{"compound": "LuIrSi3", "space_group": "I4mm", "method": "optB88-vdW", "remark": "doubtful: it includes the strain energy of another functional's geometry", "heat of formation [eV atom⁻¹]": -0.6}
{"compound": "RuCaSr2O6", "space_group": "I4/m, tetragonal", "system": "-2.4% biaxial strain in the (001) plane", "method": "r2SCAN meta-GGA", "magnetization M [μB per atom]": 0.2}